Formula & Space group & System & Theory & Mean distance to the nearest neighbour [Å] & Distance between the film's outermost nuclei [Å] & Shortest distance between two atoms [Å] \\
\hline
TlYSeTe(11$\bar{2}$0) surface & P$\bar{6}$m2 & 6.3 Å film & HSE & 2.911 & 5.637 & 2.717 \\